HSE06 run on ScAgGa2 (P4/mmm, #123) finished: lowest zone-centre optic mode frequency (negative when imaginary) = 100.3 cm-1
SevenNet-0 (machine-learned potential) run on ordered Ba2InAl0.5Ga0.5O5 (Imm2, #44) finished: GH = 47.26 GPa, VRH Young's modulus = 122.0 GPa, maximum zone-centre vibrational frequency of the computational cell = 756.0 cm-1, Voigt-Reuss-Hill Poisson ratio ν_VRH = 0.291, longitudinal wave speed cL in a polycrystal = 5.203 km s⁻¹, transverse sound velocity vt of the polycrystalline aggregate = 2.826 km s⁻¹
r2SCAN run on ordered W0.5Mo0.5 (P21/m, #11) finished: atomic volume = 15.8 Å3/atom
LDA (VWN) run on VHfS3Se (P3m1, #156) finished: net magnetization = 0.17 μ_B/atom
PBEsol+D4 run on AlInN2 (P-4m2) finished: computed energy gap = 1.17 eV; vs lab value: Al0.5In0.5N (alloy, wurtzite, P63mc): optical gap 2.56 eV (film, sputtered on sapphire, degenerate n-type 10^20-10^21 cm-3, Burstein-Moss shifted)
PET-OMat-S (machine-learned potential) run on Zr2TiAu (P4/mmm, #123), -1.6% (100) biaxial strain finished: atomic volume = 19.8 Å3/atom
r2SCAN+D3(BJ) run on TaSe2 (R-3m, #166), applied [1-100]–[11-20] shear of +1.12% finished: mean nearest-neighbour distance = 2.587 Å, shortest bond length from Ta to its first coordination sphere = 2.587 Å, maximum first-shell bond length around tantalum = 2.593 Å
WC run on stannite Cu2ZnGeTe4 finished: lowest zone-centre optic mode frequency (negative when imaginary) = 46.53 cm-1